Within r2SCAN+rVV10, the NaMgF$_3$(001) [Pnma]/LaFeO$_3$(100) [Pnma] interface is found to have a work of separation of 1.88 J/m², a shortest distance across of 1.99 Å and an interface dipole of -0.304 eV. Within r2SCAN+rVV10, the Yb(100) [Fm$\bar{3}$m]/MgS(100) [Fm$\bar{3}$m] interface (remark: this method failed a lab check: work of separation) is found to have a work of separation of 1.16 J/m². the MgSiN$_2$(100) [Pna2$_1$]/Ge(100) [Fd$\bar{3}$m] interface was studied in r2SCAN+rVV10, where its work of separation equals 1.63 J/m², its shortest distance across equals 1.89 Å and its interface dipole equals -0.314 eV. Hf(0001) on BeO(10−10) (wurtzite structure) was studied in r2SCAN+rVV10 (remark: this method failed a lab check: a work of adhesion's change between two substrates), where its work of separation equals 1.21 J/m², its work of adhesion (at most twice the metal's surface energy) equals 1.21 J/m² and its contact angle equals 116 degrees.